DFT results

We ran r²SCAN shifted to the HSE06 gap on YAg3Sc2Se6 (C2/m) and found that its refractive index at 589 nm (perpendicular to the ab plane) is 3.01, its refractive index at 589 nm (along b) is 3.20 and its refractive index at 589 nm (along a) is 3.21.
We ran r²SCAN shifted to the HSE06 gap on ZnTlSbF₆ (P3, #143) and found that its refractive index at 589 nm (across c) is 1.72 and its refractive index at 589 nm (along c) is 1.67.